| compound | space group | system | method | electronic density of states near the Fermi level (within about 0.2 eV) [states/eV per atom] |
|---|---|---|---|---|
| Pt2AgGa2 | P4/mbm | (100) surface, 11.1 Å film | DFT-HSE06 | 0.257 |